First-principles data

formula  system  functional  remark  saturation uptake per unit area, until sites run out or further molecules gain over 0.7 eV less than the first [molecules per nm²]
a-Al₂O₃ (7.2 OH/nm²)  inhibitor layer of trimethoxy(phenyl)silane (bound by SiPh(OMe)3 + H* → SiC8H11O2* + CH4O), 1.11 nm² cell  rev-vdW-DF2//r2SCAN+rVV10  r2SCAN+rVV10 missed its lab check on layers' densities and losses; one patch of a glass that a learned potential made; sensitive to the site; the full layer is bonded otherwise than a lone molecule; the slab has a lower form  1.8